Q: What does r²SCAN give for the V_{C}–B_{C} pair in cubic diamond (C) (net spin 1 μB at charge 0 and 2 μB at charge -1)?
A: The mass-weighted displacement ΔQ between the charge states (0/-1) is 0.50 amu^½ Å and the largest displacement of an atom between the charge states (0/-1) is 0.10 Å.

Task: estimate the HISS result for the Hᵢ–O_{As} pair in zinc-blende GaAs (net spin 0 μB at charge +2 and 1 μB at charge +1) (remark: one charge is never the lowest (negative U)).
Answer: mass-weighted displacement ΔQ between the charge states (+2/+1) 4.38 amu^½ Å and largest displacement of an atom between the charge states (+2/+1) 0.85 Å

Task: estimate the DD-r²SCAN result for the P_{O} defect in wurtzite ZnO [P6₃mc, hexagonal] (net spin 1 μB at charge 0 and 0 μB at charge -1).
Answer: mass-weighted displacement ΔQ between the charge states (0/-1) 2.54 amu^½ Å and largest displacement of an atom between the charge states (0/-1) 0.13 Å

Q: What does r²SCAN give for the Ge_{Al} defect in α-Al₂O₃ (net spin 1 μB at charge 0 and 0 μB at charge -1) (remark: one charge is never the lowest (negative U))?
A: The mass-weighted displacement ΔQ between the charge states (0/-1) is 2.08 amu^½ Å and the largest displacement of an atom between the charge states (0/-1) is 0.17 Å.

Task: estimate the HSE result for an interstitial H atom close to the interface between SiO₂ and 4H-SiC(112̄0) (1.8 Å into the amorphous SiO2 from interface 1, bonded to 1 O at charge +1, bonded to 1 O at charge -1) (remark: one site in one model; a metastable level; its rebonding leaves an atom further out short of a bond; the defect moves or rebonds away from this site; the H stays a proton, with its electrons on the stack's own atoms; its depth differs with its charge; this method missed its lab check; includes rebonding).
Answer: mass-weighted displacement ΔQ between the charge states (+1/0) 3.8 amu^½ Å

Q: What does HSE give for N on O's site next to a vacancy of O in β-Ga2O3 [C2/m] (on the O site with 3 Ga neighbours at a mean 1.91 Å and the O site with 4 Ga neighbours at a mean 2.01 Å, net spin 0 μB at charge +1 and 1 μB at charge 0, in a metastable form at charge +1) (remark: one charge is never the lowest (negative U))?
A: The mass-weighted displacement ΔQ between the charge states (+1/0) is 9.53 amu^½ Å and the largest displacement of an atom between the charge states (+1/0) is 1.08 Å.

Q: What does DD-r²SCAN give for S on N's site next to interstitial H in wurtzite GaN [P63mc] (net spin 1 μB at charge +1 and 0 μB at charge 0, in a metastable form at charge +1) (remark: one charge is never the lowest (negative U); the pair isn't bound at some charges)?
A: The mass-weighted displacement ΔQ between the charge states (+1/0) is 1.90 amu^½ Å and the largest displacement of an atom between the charge states (+1/0) is 0.23 Å.

Q: What does HSE give for an As vacancy near the pseudomorphic Al₀.₂₅Ga₀.₇₅As/GaAs(001) interface (6.4 Å into the GaAs from interface 1, at a site bonded to 4 Ga) (remark: one site in one model; this method missed its lab check; includes rebonding)?
A: The mass-weighted displacement ΔQ between the charge states (+1/-1) is 14.2 amu^½ Å.

Q: What does r²SCAN give for the V_{Ga}–Hf_{In} pair in InGaZnO₄ [P2/m, monoclinic] (with its cations ordered, on the In site with 6 O neighbours at a mean 2.19 Å, net spin 3 μB at charge +3 and 2 μB at charge +2) (remark: the same atoms are lower as another defect; the spin is unsure; one charge would lose its carrier to a band)?
A: The mass-weighted displacement ΔQ between the charge states (+3/+2) is 4.93 amu^½ Å and the largest displacement of an atom between the charge states (+3/+2) is 0.82 Å.

Task: estimate the HISS result for the Hᵢ–Mg_{Hf} pair in ordered Hf₀.₅Zr₀.₅O₂ [Pc, monoclinic] (net spin 0 μB at charge +1 and 1 μB at charge 0) (remark: one charge is never the lowest (negative U)).
Answer: mass-weighted displacement ΔQ between the charge states (+1/0) 5.70 amu^½ Å and largest displacement of an atom between the charge states (+1/0) 0.99 Å

Task: estimate the r²SCAN result for the V_{O} defect in tetragonal SnO (net spin 1 μB at charge +1 and 0 μB at charge 0) (remark: one charge is never the lowest (negative U)).
Answer: mass-weighted displacement ΔQ between the charge states (+1/0) 3.34 amu^½ Å and largest displacement of an atom between the charge states (+1/0) 0.15 Å

Task: estimate the r²SCAN result for the Se_{O} defect in monoclinic ZrO₂ [P2₁/c, monoclinic] (on the O site with 3 Zr neighbours at a mean 2.09 Å, net spin 0 μB at charge +2 and 1 μB at charge +1, in a metastable form at charge +2) (remark: it has rearranged away from the named sites; one charge is never the lowest (negative U)).
Answer: mass-weighted displacement ΔQ between the charge states (+2/+1) 5.06 amu^½ Å and largest displacement of an atom between the charge states (+2/+1) 0.42 Å

Q: What does HISS give for the V_{C}–P_{Si} pair in 4H-SiC (on the quasi-cubic site of C and the quasi-cubic site of Si, net spin 0 μB at charge +1 and 1 μB at charge 0, in a metastable form at charge +1)?
A: The mass-weighted displacement ΔQ between the charge states (+1/0) is 1.81 amu^½ Å and the largest displacement of an atom between the charge states (+1/0) is 0.20 Å.

Task: estimate the HSE result for Ga on Hf's site near the interface of amorphous HfO2 on amorphous In3GaZn2O8 (5.8 Å into the amorphous HfO2 from interface 1, at a site bonded to 6 O) (remark: one site in one model; a metastable level; involves a charge at which the stack's own anions bond to each other; this method missed its lab check; includes rebonding).
Answer: mass-weighted displacement ΔQ between the charge states (+1/0) 7.0 amu^½ Å

Q: What does DD-r²SCAN give for the Fᵢ–Sn_{Si} pair in c-Si (net spin 0 μB at charge +1 and 1 μB at charge 0, in a metastable form at charge +1) (remark: it has rearranged away from the named sites; one charge is never the lowest (negative U); the pair isn't bound at some charges)?
A: The mass-weighted displacement ΔQ between the charge states (+1/0) is 3.60 amu^½ Å and the largest displacement of an atom between the charge states (+1/0) is 0.55 Å.

Task: estimate the DD-r²SCAN result for the N_{O} defect in cuprite (Cu₂O) (net spin 2 μB at charge +1 and 1 μB at charge 0).
Answer: mass-weighted displacement ΔQ between the charge states (+1/0) 2.35 amu^½ Å and largest displacement of an atom between the charge states (+1/0) 0.12 Å